Computed values

- Al replacing Si in a stack of amorphous HfO2 and amorphous SiO2 between TiN(001) electrodes, O excess 1.7 nm⁻², 2.9 Å from the electrode's outer plane at interface 2 (with the amorphous SiO2), at a site bonded to 4 O, 8.6×10¹³ per cm²: DFT (r2SCAN) (remark: one site in one model) number of Bader electrons that the electrode gains from the defect -0.39, length of the Al atom's shortest bond, to O 1.720 Å, Bader charge of the Al atom 2.59 e
- slab model of the orthorhombic Pca21 ZrO2 (111) surface (free-standing, 6 cation layers), polar axis [001], (1×2) slab, 2 OH⁻/H⁺ adsorbed on the positive/negative faces and 1 Zr-site Si per 92 Å² cell, dopants in the first cation layer of the negatively polarized face: PBEsol on r²SCAN+rVV10 geometries (remark: not checked against measurements; sensitive to the arrangement of H) change on doping in the vacuum-level step (polarization's positive face minus polarization's negative face) -0.26 eV
- SiO2-covered Si3N4, N atom (bonded to 1 H at 1.03 Å and 3 Si at 1.81 to 2.06 Å; 4.8 Å from the defect's centre; 3.2 Å into the amorphous Si3N4 from the other interface) at an N vacancy (charge +1; 5.8 Å into the amorphous Si3N4 from the interface) in a stack: PBEsol ΔSCF on HSE06 geometries (remark: atoms' shifts narrowly missed their lab check; one small model of the interface; atoms move off their sites; a lower structure may be missing) core-level N 1s binding-energy shift (relative to the mean line inside the amorphous Si3N4 without the defect) 2.30 eV, initial-state part of the N 1s shift (relative to the mean line inside the amorphous Si3N4 without the defect) 2.45 eV, final-state (screening) part of the N 1s shift (relative to the mean line inside the amorphous Si3N4 without the defect) -0.15 eV
- SnSSe-on-GaSe heterobilayer in the AbbA BcA stacking, SnSSe planes S-Sn-Se bottom to top, stacking listed bottom to top, anions in uppercase, layers strained to a common in-plane lattice constant: rev-vdW-DF2 (remark: not checked against measurements) computed band gap 0.4 eV